DFT results

r2SCAN+rVV10 predicts that C₇H₁₀AgN₃O₃ in P1̄ has an effective mass of holes at 20° to the bc-plane normal of 8.0 m0, a mh* (16° from b) of 10 m0 and a hole effective mass mh* at 9° from the (001) normal of 21 m0.
r²SCAN predicts that Ca₂CuAuP₂ in P6̄m2 has a DOS(EF) (with SOC) of 0.08 per eV per atom.
r²SCAN gives LaRh6Ga12 in R-3m a lanthanum 5d density of states at the Fermi energy per eV per lanthanum atom of 0.35, a lanthanum 4f density of states at the Fermi energy per eV per lanthanum atom of 0.13, a rhodium 4d density of states at the Fermi energy per eV per rhodium atom of 0.25, a gallium 4s density of states at the Fermi energy per eV per gallium atom of 0.035 and a gallium 4p density of states at the Fermi energy per eV per gallium atom of 0.19.
r2SCAN+rVV10 predicts that KAs₂F₇ in P2₁/c has a K 3p PDOS per atom integrated over occupied states of 6.0, an occupied K 3p band center relative to the valence band maximum of -10.42 eV, an As 4s PDOS per atom integrated over occupied states of 1.6, an occupied As 4s band center relative to the valence band maximum of -6.39 eV, an As 4p PDOS per atom integrated over occupied states of 1.3 and an occupied As 4p band center relative to the valence band maximum of -4.16 eV.